With r²SCAN, we obtain for a Ga atom (neighbours O at 1.79, 1.81, 1.84 and 1.90 Å; nearest metal Ga at 2.94 Å) in melt-quenched amorphous InGaZnO$_4$ (quench rate 3 K/ps) (defect-free, melt-quenched sample 3) (remark: not checked against measurements; a learned potential made the glass) an initial-state ΔBE(Ga 1s) vs. the Ga mean in the defect-free film of -0.28 eV.